Calculations on Cu2BiSbS4 (No. 11) (uniaxial strain ∥ [010]: +1.2%) with PBE yield a longest distance from Bi to its first shell of neighbours of 2.693 Å and a mean transverse strain of -0.373 %.

With SevenNet-0 (machine-learned potential), we obtain for ZnHgSeTe (No. 160) (remark: without LO-TO splitting) a highest zone-center phonon frequency of 161 cm-1.

With PBEsol, we obtain for YLuZr2O7 (No. 74) a density of 6.614 g/cm³, a mean distance to the nearest neighbour of 2.119 Å, a lattice constant a of 7.345 Å, a lattice constant b of 7.348 Å, a lattice constant c of 10.39 Å and a mean distance from the Y site to its 8 nearest neighbours of 2.416 Å.

Calculations on Al2InGaO6 (No. 187) with MACE-MPA-0 (machine-learned potential) yield an elastic constant C11 of 245.6 GPa, an elastic constant C12 of 256.0 GPa, an elastic constant C13 of 81.00 GPa, an elastic constant C33 of 260.8 GPa and an elastic constant C44 of 79.21 GPa.

Calculations on perovskite RbMnF3 (No. 221) with PBEsol0 (remark: not the ground state) yield a largest spin moment on one atom of 4.656 μB.

With HSE06@PBE, we obtain for an ultrathin sheet of Mo2SSe3 (+0.75% equibiaxial in-plane strain) a calculated smallest direct gap of 2.085 eV.

Calculations on GaB3N2As2 (No. 156) with r2SCAN+rVV10 (remark: doubtful: it includes the strain energy of another functional's geometry) yield a formation energy of 0.40 eV/atom.

Calculations on Cd4SeTe3 (P3m1) with bond-order (force field) (remark: without LO-TO splitting) yield a highest zone-center phonon frequency of 209 cm-1.

Calculations on Al4PSb3 (P-4m2) (+4.5% shear strain between [001] and [110]) with GW (G0W0@PBE) yield a calculated smallest direct gap of 1.226 eV.

With PBE, we obtain for NiAsSe (No. 71) (remark: doubtful: it includes the strain energy of another functional's geometry) a formation energy of -0.05 eV/atom.

With PBE+D3(BJ), we obtain for TeSe5 (No. 5) (under biaxial strain of +2.4% in the (001) plane) a lattice constant a of 14.48 Å, a lattice constant b of 8.375 Å, a lattice constant c of 5.201 Å, a density of 5.501 g/cm³, a mean distance to the nearest neighbour of 2.477 Å and a shortest distance from Te to its first shell of neighbours of 2.611 Å.

With LDA, we obtain for Al2O2Se (No. 139) (remark: without LO-TO splitting) a highest zone-center phonon frequency of 738 cm-1.

Calculations on Ga2AlAs2Sb (No. 156) with TPSS yield a volume of 25.3 Å³/atom.

With PBEsol, we obtain for Ti5Cr2N7 (No. 12) (C2/m site ordering, fraction of unlike pairs = 38%) a volume of 9.0 Å³/atom.

Calculations on RuCd2Al (No. 6) (in the NiCd2Al lattice) with PBE yield a density of states within about 0.2 eV of the Fermi level of 0.767 states/eV per atom.

Calculations on ZrNb5N6 (No. 155) with PBEsol yield a formation energy of -1.45 eV/atom.

Calculations on InGaO3 (No. 155) (R3 site ordering, fraction of unlike pairs = 75%) with PW91 yield a calculated band gap of 1.31 eV. In the lab, InGaO3 (β-Ga2O3 type, C2/m) shows a band gap of 3.3 eV (approximate).

Calculations on WGeSi (I4mm) (-1.5% biaxial strain in the (001) plane) with PET-MAD-S 1.6 (machine-learned potential) yield a volume of 13.9 Å³/atom.

With LDA, we obtain for In2GaTe2Se (No. 71) (external pressure of 1 GPa) a density of states within about 0.2 eV of the Fermi level of 0.340 states/eV per atom.

Calculations on CuInTe2 (No. 160) with PBEsol yield a density of states within about 0.2 eV of the Fermi level of 0.132 states/eV per atom.

With MACE-MPA-0 (machine-learned potential), we obtain for YTaS4 (No. 115) a volume of 20.6 Å³/atom.

With PBE, we obtain for orthorhombic BaPbO3 (under biaxial strain of +2.4% in the (001) plane) a mean in-plane stress, positive in tension of 3.744 GPa.

Calculations on Cd3ZnSe4 (No. 8) with Stillinger-Weber (force field) yield a volume of 26.4 Å³/atom.

With r2SCAN, we obtain for Sr4Cl5F3 (No. 215) (in the Ca4Cl5F3 lattice) a mean distance to the nearest neighbour of 2.712 Å and a mean distance from the Sr site to its 8 nearest neighbours of 2.740 Å.